Al$_8$Te$_2$Se$_5$S, 2D sheet; PBE+D3(BJ); electron affinity (EA): 3.79 eV
gallium telluride, 2D sheet, +3% in-plane biaxial strain; DFT (PBE); electron affinity (EA): 4.21 eV
Ga4TeSeS2, 2D sheet, biaxial strain ε∥ = +2%; DFT-LDA (remark: doubtful); electron affinity (EA): 4.54 eV
BiInSe3, sheet; DFT (PBEsol) (remark: doubtful); electron affinity (EA): 4.64 eV
In2SeS, sheet, -1.2% biaxial strain in its plane; HSE06@PBE (remark: doubtful); electron affinity (EA): 4.09 eV
MnNiP$_2$S$_6$, 2D sheet, -2% uniaxial strain along the shortest lattice vector; DFT (PBE); electron affinity (EA): 5.09 eV
Al2SeS, sheet, on the lattice of Ga2SeS; hybrid DFT (HSE06); electron affinity (EA): 3.76 eV
ZnSnO2, sheet; DFT-LDA; electron affinity (EA): 3.05 eV
germanium selenide, 2D sheet, +0.75% in-plane biaxial strain; DFT-LDA; electron affinity (EA): 4.57 eV
ZrTiSn2S8, sheet; hybrid DFT (HSE06); electron affinity (EA): 5.48 eV
ordered GeS$_{0.5}$Se$_{0.5}$, 2D sheet, +1% in-plane biaxial strain; DFT (PBEsol); electron affinity (EA): 3.43 eV
ordered PbS$_{0.5}$Se$_{0.5}$, 2D sheet; DFT (PBEsol) (remark: doubtful: the k-points may have missed a band edge, or a crossing of bands); electron affinity (EA): 3.59 eV
GaS, sheet; PBE+D3; electron affinity (EA): 3.51 eV
Nb$_4$SiTe$_4$, 2D sheet; DFT (PBEsol); electron affinity (EA): 4.74 eV
Zn$_3$GeSSe$_2$Te, 2D sheet; DFT (PBE); electron affinity (EA): 3.65 eV
HfZrAs$_2$I$_2$, 2D sheet; PBE0@PBE (remark: doubtful); electron affinity (EA): 2.93 eV
hafnium disulfide, 2D sheet, +1% uniaxial strain along the shortest lattice vector; RPBE; electron affinity (EA): 4.97 eV
TlGaSSe, 2D sheet; DFT (PBE) (remark: doubtful); electron affinity (EA): 5.51 eV
ZrTiSeS3O2, sheet, +1% biaxial strain in its plane; hybrid DFT (HSE06) (remark: doubtful); electron affinity (EA): 4.19 eV
Sn$_2$SbPCl$_2$, 2D sheet; DFT (r2SCAN) (remark: doubtful); electron affinity (EA): 4.29 eV
WSSe, 2D sheet, -1% in-plane biaxial strain; DFT (PBEsol); electron affinity (EA): 3.61 eV
HfSn$_3$S$_8$, 2D sheet; DFT (PBE); electron affinity (EA): 5.78 eV
lead iodide, 2D sheet; hybrid DFT (HSE06); electron affinity (EA): 3.55 eV
AuI, sheet; revPBE+D3(BJ) (remark: doubtful: it relaxed to a cell whose proportions differ from the given one's by over 8%); electron affinity (EA): 2.99 eV
WO2, sheet; rev-vdW-DF2; electron affinity (EA): 5.47 eV
Ge2S3Se, sheet, on the lattice of Sn2S3Se; DFT (PBE) (remark: doubtful); electron affinity (EA): 5.95 eV
thallium iodide, 2D sheet; DFT (PBEsol); electron affinity (EA): 2.62 eV
Sb2STe2, sheet, -2.4% biaxial strain in its plane; DFT (r2SCAN); electron affinity (EA): 4.00 eV
SnSe, sheet; hybrid DFT (HSE06); electron affinity (EA): 3.19 eV
ordered MoS$_{0.5}$Se$_{1.5}$, 2D sheet, +3.2% uniaxial strain along the shortest lattice vector; DFT (PBE) (remark: doubtful); electron affinity (EA): 4.00 eV
tungsten ditelluride, 2D sheet; DFT (PBE); electron affinity (EA): 3.35 eV
CdO, sheet, +2.4% biaxial strain in its plane; rSCAN; electron affinity (EA): 4.28 eV